underdense amorphous InGaZnO4 of density 5.24 g/cm³, Zn atom (bonded to 4 O; 2.46 Å from the defect) at an O vacancy holding one H (charge -1; as H on metal; the missing O was bonded to 2 In and 1 Zn; nearest metals In at 1.6 Å, In at 1.8 Å, Zn at 2.2 Å, Zn at 2.6 Å and In at 3.4 Å) | r2SCAN (remark: such values missed their lab check; a learned potential made the glass; metals trap two of the electrons, and in HSE06 such forms are almost never as stable as charge +1) | ⁶⁷Zn quadrupole coupling C_Q (eQV_zz/h) 20.2 MHz | EFG tensor asymmetry 0.74